Simulation summary

crystal & symmetry & case & method & remark & net magnetization [μB per atom] & expt. \\
\hline
tetragonal CoCuTi & I4mm & +2.4% biaxial strain in (001), no Poisson relaxation & r2SCAN-L & - & 0.18 & - \\
monoclinic C4H16Cl4FeN2 & P21/c & at a pressure of 1.5 GPa & rVV10 & - & 0.15 & - \\
hexagonal CoNi3 & P-6m2 & biaxial ε∥ = +0.5%, (0001) plane & r2SCAN+rVV10 & - & 1.03 & unstrained CoNi3 (Fm-3m): saturation moment per atom = 0.9 μB (extrapolated to 0 K and infinite field, magnetic induction) \\
Fe2Sb3 & R-3c & +1.5% biaxial strain in the (0001) plane & GGA-PBEsol & - & 0.19 & - \\
tetragonal AgCa2CuNiO2S2 & I-4m2 & - & HSE06 hybrid DFT & doubtful: the run may have ended in a false, metastable or unconverged electronic or spin state & 0.00 & - \\
hexagonal CrNbP & P-62m & - & HSE06 hybrid DFT & - & 0.00 & - \\
orthorhombic CrCu2Se4Si & Pmn21 & - & vdW-DF2 & - & 0.50 & - \\
Pd3CoPtNi7 & Pmm2 & - & MS-B86bl & - & 0.72 & - \\